Simulation summary

intermetallic CaZn₁₁ [I4₁/amd, #141], (210) face | RPBE | RPBE E_ads(CO₂, molecular) -0.16 eV
L12 ScPt₃ [Pm-3m, #221], (111) face | RPBE | RPBE E_ads(CO₂, molecular) -0.19 eV
intermetallic HoGa₂ [P6/mmm, #191], (10-11) face | RPBE | RPBE E_ads(CO₂, molecular) -1.14 eV